Simulation summary

At the r2SCAN level, the P21/c monoclinic phase of ZrO2 with Y dopants at 12.5% of cation sites and charge-neutralizing O vacancies at 3.12% of sites (polar-phase (001) in-plane lattice, ε_∥ = -2%, this phase in its lowest-energy epitaxial orientation, single quasirandom Zr28Y4O62 supercell) (remark: not checked against measurements; a more distorted form of the stress-free polar phase is lower) shows an energy relative to the polar Pca21 film of -31.2 meV per formula unit.